Ca2Al3SnGe4 (space group Cm) | r2SCAN (remark: doubtful: the cell and its end members may not have kept one structure) | ΔH_mix relative to CaAl2Ge2 (P-3m1) and CaSn2Ge2 (P-3m1): 46.29 meV atom⁻¹
SnTiGe2Te2 (space group P4mm, #99), uniaxial strain ε = +2.4% along [001] | r2SCAN | D(E) averaged from about 0.2 eV below to about 0.2 eV above EF: 0.480 states/eV per atom
YScPdZn (space group Amm2, #38) | PBEsol | lowest ω_opt(Γ) (< 0 if imaginary): 94.84 cm⁻¹
Ca4BiTe2Br (space group I4/mmm, #139) | MACE-MPA-0 (machine-learned potential) | elastic stiffness constant C44: 15.38 GPa | Poisson's ratio (Hill): 0.222 | isotropic aggregate VP: 3.536 km/s | speed of sound (shear waves, polycrystal): 2.114 km/s | elastic-constant Debye temperature TD: 217.4 K
Ba4RhAsBrCl (space group P2/m, #10), uniaxial strain ε = +1% along [010] | r2SCAN (remark: doubtful) | mean electronic dielectric constant ε∞: 6.399 | n_avg (long-wavelength limit, mean over directions): 2.530
LaEr2Ga (space group P4/mmm, #123) | PBEsol | mean Fermi velocity ⟨vF⟩: 0.832 10⁵ m/s | spin polarisation in the vicinity of the Fermi level: -74.63 % | maximum local spin moment: 2.488 μ_B
Pt7In (space group Fm-3m, #225) | HSE06 | enthalpy of formation: -0.3 eV per atom
CaIn2PbBr6 (space group R3, #146) | PBEsol | εs: 14
Cs2CdSeS (space group Ima2, #46) | PBEsol | electron effective mass m*: 0.27 m_e
wolframite-type ScTaO4 | PET-OMat-S+D3(BJ) (machine-learned potential) | cell volume per atom: 12 Å3/atom
ordered LaAuSb0.5P0.5 (space group P3m1, #156) | PET-OMat-S (machine-learned potential) | modulus of rigidity (Hill average): 35.02 GPa | VRH Young's modulus: 90.93 GPa | elastic stiffness constant C11: 135.1 GPa | elastic stiffness constant C12: 62.20 GPa | elastic stiffness constant C13: 51.02 GPa | elastic stiffness constant C33: 93.32 GPa
AlBAs2 (space group P-4m2, #115), -1% equibiaxial strain in (001) | HSE06 | calculated VBM–CBM gap: 1.3 eV